Computed values

TiNbO4(OH) in Pnma was studied in r²SCAN, where its formation energy per atom equals -2.7 eV/atom.
Heusler LaAu2In was studied in r²SCAN, where its magnetization M equals 0.0 μB/atom.
Within PBEsol with the coupling to phonons, monoclinic Li5InB4 in No. 10 is found to have a Sommerfeld coefficient of 7.49 mJ/(mol K²).
HgZnAs4 in F222 was studied in r2SCAN+rVV10, where its magnetization M equals 0.0 μB/atom.